- ordered K0.5Na0.5InTe2 (space group I422): PET-OMAD-S (machine-learned potential) enthalpy of mixing ΔH_mix from the I4/mcm end members KInTe2 and NaInTe2 6.040 meV atom⁻¹